Computed values

## Al4V2O9 (P-3c1)
HSE06 (on a learned potential's structures, which DFT didn't relax again where its forces were small, with any size correction from that potential's own relaxations, and in HSE06's lattice) results
remark: here with no correction for the supercell's size
HSE06 migration energy for vacancy-mediated O diffusion along the most favorable pathway: 1.13 eV

## Sr2Si3O8 (P21/c)
HSE results
calculated bandgap: 6.12 eV

## La2BeGeO6 (R-3), (0001)-oriented surface
r²SCAN results
valence band maximum below the vacuum level: 4.80 eV

## D022 VAl3 (I4/mmm)
r2SCAN+rVV10 results
bulk modulus B: 134 GPa

## LaRuSi2 (Cmcm)
r²SCAN results
V/N: 19.2 Å³ per atom

## Ca3La2Cu6 (R-3m)
r2SCAN+rVV10 results
formation energy: -0.10 eV per atom

## CaY3CuAu3Si4 (P63/mmc), (10-12) surface
GGA-PBEsol results
remark: perhaps lowered by a distortion
E_surf: 1.32 J/m^2

## Cs2Rb3Sr2Ta2O8F3 (C2/m)
PBE0 results
formation energy: -2.79 eV per atom

## TiTa4N5 (R-3m)
r²SCAN results
shear modulus: 247 GPa
tensile modulus: 599 GPa

## Sr3LaAl8 (Pmma), interstitial N
BEEF-vdW results
ΔM_tot of the cell on adding one N atom: 0.00 μ_B

## K2Pb2O3 (I213)
r²SCAN results
ρ: 5.95 g/cm³
formation energy with respect to competing phases: -54 meV per atom
E_coh: 3.67 eV per atom
experiment: density 5.98 g/cm³ (cubic)

## Hf2Os3Si (P63/mmc)
r²SCAN results
formation energy: -0.55 eV per atom

## tausonite (SrTiO3), (210)-oriented surface
r²SCAN results
E_surf: 1.26 J/m^2

## Sr3CdO4 (Pm-3m)
HSE results
formation energy: -2.30 eV per atom

## chalcopyrite MgSiP2 (I-42d), start: r²SCAN
GW (G0W0@r2SCAN) results
calculated bandgap: 2.34 eV
experiment: band gap 2.03 eV (chalcopyrite, 298 K, pseudodirect, E perpendicular to c, photoconductivity)

## Ca4In7RhO16 (Pm)
HSE results
calculated lowest direct bandgap: 2.47 eV
calculated E_g (with SOC): 2.45 eV